- Si dangling bond (backed by two Si and one O) with added F near the interface of HfO2/SiO2 on Si(001) (model 2), 0.6 Å inside the Si from interface 1, where its top (001) surface meets SiO₂: HISS (remark: one site in one model; the site was built around H, so may be tight; a lower structure may be missing; not checked against measurements) E_bind of F (isolated-atom reference, positive = stable against loss of the atom), same charge 0 with and without the atom 6.35 eV, binding energy relative to an isolated F atom with the Fermi level at the Si valence band maximum (positive = bound) 5.99 eV, energy gained on binding a free fluorine atom when the Fermi level lies at silicon mid-gap 6.35 eV, binding energy relative to an isolated F atom with the Fermi level at the Si conduction band minimum (positive = bound) 6.35 eV